Computed values

Within PET-MAD-S 1.6 (machine-learned potential), LaRuPb (No. 129) is found to have a minimum optical phonon frequency ω_min at the Γ point (imaginary modes negative) of 54.98 cm⁻¹. Within PET-OMat-S (machine-learned potential), CrRu2ZnHg (Pmmn) is found to have a minimum optical phonon frequency ω_min at the Γ point (imaginary modes negative) of -44.94 cm⁻¹. Within SevenNet-l3i5 (machine-learned potential), Ti₃MoSi₄ (No. 6) is found to have a minimum optical phonon frequency ω_min at the Γ point (imaginary modes negative) of 140.8 cm⁻¹. Within DFT (LDA), CoPt₇ (No. 225) is found to have a minimum optical phonon frequency ω_min at the Γ point (imaginary modes negative) of 77.55 cm⁻¹.